First-principles data

| Compound | Space group | Case | Theory | Remark | Result |
|---|---|---|---|---|---|
| Li-Ir-Sn compound LiIrSn4 | I4/mcm, No. 140 | p-type carriers | r2SCAN + spin-orbit coupling | The undoped crystal's own electrons and holes change the coefficient by 10 μV/K or more up to 10²¹ per cm³ at 300 K, up to 10²¹ at 600 K and up to 10²¹ at 900 K, and the second set's often at heavier doping and lower temperature too. Those values, of which some even have their sign reversed, hang on the overlap, and on giving electrons and holes the same relaxation time. HSE06 gives these bands no gap | Seebeck coefficient (1e+18 cm⁻³ doping, 900 K) -14 μV K⁻¹; Seebeck coefficient (1e+19 cm⁻³ doping, 900 K) -13 μV K⁻¹; Seebeck coefficient (1e+20 cm⁻³ doping, 900 K) -10 μV K⁻¹; Seebeck coefficient (1e+21 cm⁻³ doping, 900 K) 23 μV K⁻¹ |
| Sc2CF2 | R-3m | at 600 K | r2SCAN+rVV10 | - | median speed of the phonons responsible for heat conduction along the easiest heat-flow direction 3.9 km/s; median heat-carrier lifetime in the most thermally conductive direction 3.2 ps |